Q: What does r2SCAN give for α-cristobalite germania (P4_12_12, No. 92) (remark: doubtful: two programs disagree under PBEsol)?
A: The average distance from each atom to its closest neighbor is 1.744 Å and the mean O–neighbor distance (2 nearest neighbors) is 1.745 Å.